Simulation summary

With rev-vdW-DF2//r2SCAN+rVV10, we obtain for AlCl₃ adsorbed on Si(111)-(1×1)-Cl with monolayer Cl termination of the top Si atoms (coverage 0.87 per nm², intact) (remark: not checked against measurements; counts from the monomer, though the vapour can be largely dimers) an adsorption energy (negative if bound) of -0.32 eV.
With HSE06-D3//r2SCAN+rVV10, we obtain for Si₂H₆ on am-SiO₂ with a surface OH concentration of 4.1×10¹⁴ cm⁻² (coverage 0.69 per nm², intact) (remark: the same calculation in r2SCAN+rVV10 missed its lab check; one small patch, and a learned potential made the glass; the surface is metastable, as it has a lower form) an adsorption energy (negative if bound) of -0.66 eV.
Calculations on CH₃CH₂CH₃ on a C54 TiSi₂(131) surface terminated by both Si and Ti atoms (indexed with a < b < c) with RPBE//rev-vdW-DF2 (remark: the same calculation in rev-vdW-DF2 missed its lab check) yield an adsorption energy (negative if bound) of -0.03 eV and a formation energy (against CH4(g) and H2(g)) of 1.57 eV.
With r2SCAN+rVV10, we obtain for dicobalt hexacarbonyl tert-butylacetylene adsorbed on hydroxylated monoclinic HfO2(-111), with 2.3 terminal OH and 2.3 bridging OH per nm² (coverage 0.76 per nm², intact) (remark: not checked against measurements) an adsorption energy (negative if bound) of -1.26 eV.
With RPBE-D3//r2SCAN+rVV10, we obtain for H₂S on am-Al₂O₃ with a surface OH concentration of 7.2×10¹⁴ cm⁻² (coverage 0.90 per nm², intact) (remark: not checked against measurements; one small patch, and a learned potential made the glass; the surface is metastable, as it has a lower form) an adsorption energy (negative if bound) of -0.60 eV.
Calculations on cyclo-C(CHCH₃)CHCHCHCH adsorbed on Mo(110) with RPBE//rev-vdW-DF2 (remark: the same calculation in rev-vdW-DF2 missed its lab check) yield an adsorption energy (negative if bound) of -1.81 eV and a formation energy (against CH4(g) and H2(g)) of 7.22 eV.
Calculations on NH3 adsorbed on Ru(0001) precovered with 1.3 (EtCp) per nm² (1.59 nm² cell) with optB88-vdW//rev-vdW-DF2 (remark: the same calculation in rev-vdW-DF2 missed its lab check on clean surfaces) yield an adsorption energy (negative if bound) of -0.98 eV.